* SbAlO2S (space group P4mm): r²SCAN effective mass of electrons 0.39 m0
* InSc$_2$LuN$_4$ (space group Pmmm): r²SCAN effective mass of electrons 0.33 m0